| crystal | space group | case | theory | remark | result |
|---|---|---|---|---|---|
| SiC | P63mc | recoiling Si atom, 4H polytype, on one of the polytype's inequivalent sites, bonded to 4 C, 192-atom cell at 0 K, kicked along [0.71 0.07 -0.78 1], 22° from pointing at a bonded neighbour, on a line that passes 0.7 Å from the C atom 1.8 Å ahead, one trajectory after a recoil of 67.5 eV | r²SCAN molecular dynamics | - | PKA displacement at t = 36.79 fs 3.34 angstrom; PKA displacement at t = 55.82 fs 3.38 angstrom; PKA displacement at t = 82.1 fs 3.67 angstrom; PKA displacement at t = 123.38 fs 4.31 angstrom; PKA displacement at t = 183.56 fs 4.19 angstrom; PKA displacement at t = 277.49 fs 4.04 angstrom |
| one H atom captured in an O vacancy in a-InGaZnO_x (In:Ga:Zn = 3:2:1) | - | avg. of 3 sites, NN = 2 In + 2 Ga, ε_F at CBM, vs. 1/2 O2 and 1/2 H2 | DFT-HSE06 | a learned potential made the glass; not checked against measurements | E_form, charge state +1 3.23 eV |
| N on the O site of an amorphous HfO2 film stacked between W(110) electrodes | - | distance to the outermost electrode plane 1.1 Å, interface 1, neighbours: 1 Hf, 3 W, sheet density 8.8×10¹³ cm⁻² | DFT-PBEsol | one site in one model | electron transfer to the electrode from the defect (QTAIM/Bader), number of electrons -0.24; net Bader charge of the N atom -1.54 e |
| a-InGaZnO4 (cooling rate 3 K/ps) | - | O atom (neighbours Zn at 1.97 Å (which has 4 O), In at 2.23 Å (6 O), In at 2.26 Å (6 O), In at 2.27 Å (6 O)), no defects, quench #4, broadening = 1 eV, energy calibrated to expt. ZnO peak | r²SCAN with half a core hole | not checked against measurements; a learned potential made the glass | cross section at the 1st of 3 maxima in the O K-edge NEXAFS spectrum 1.37 Mb; X-ray absorption cross-section σ at the 2nd of 3 O K-edge peaks 0.92 Mb; O K-edge absorption cross section at the 3rd of 3 peaks 0.85 Mb |
| clean (111) surface of bixbyite In2O3 | - | reaction In(acac)2* + Hacac(g) → In(acac)3* + H* (on O) at a top In atom (originally bonded to 5 O), cell area 1.78 nm² | r²SCAN+rVV10 | not checked against measurements; a state may be metastable; crowded by its periodic images | reaction energy ΔE for taking up the ligand -1.13 eV |
| diamond-cubic Ge | Fd-3m | interstitial C, in the growth that favours it most, with chemical potentials relative to the elements of 0 eV for C | r²SCAN with HSE06 band edges | an unsure finite-size correction; a lower state may be missing; the defect may not keep this charge in a larger cell; not checked against measurements | defect formation energy of the +2 charge state for E_F at the valence band edge 5.43 eV |
| α-cristobalite SiO2(101) with 4.9 F per nm² | - | ligand transfer F* + Al(CH3)3 → CH3* + AlF(CH3)2, which hands CH3 to a top Si atom (originally bonded to 3 O and 1 F), 1.63 nm² cell | ωB97M-V//r²SCAN+rVV10 with a CCSD(T) cluster correction | r2SCAN+rVV10 missed its lab check on barriers; a higher saddle may lie on the way | intrinsic activation energy (relative to the adsorbed reactant) 0.72 eV; energy of the transition state relative to the isolated reactants 0.26 eV; E_a,rev (from the adsorbed products) 1.66 eV; overall barrier height with desorption, max(E_j − E_i) for state j after state i 0.72 eV |
| interstitial H in a non-crystalline In-Ga-Zn mixed oxide (In:Ga:Zn = 3:1:1 by moles of metal) | - | -1 charge state, OH with O bonded to Zn×2 (1.95/2.03 Å) and In (2.18 Å), d(H···O) = 2.01 Å to the next O | DFT-r2SCAN | a learned potential made the glass; this method's wavenumbers just missed their lab check | harmonic ν(O-H) 3667 cm-1; R_O-H 0.969 angstrom; QTAIM charge of H 0.57 e |